DFT results

orthorhombic SrMg2Ti2O7 in #44, pressure: 12 GPa
functional: r2SCAN meta-GGA
d_max from Mg to its first coordination shell: 2.143 Å
change in cell volume: -6.935 %

tetragonal AgLi2PS4 in #121, +6.75% shear, axes [100] and [001]
functional: M06-2X
calculated lowest direct band-gap energy E_dir: 6.173 eV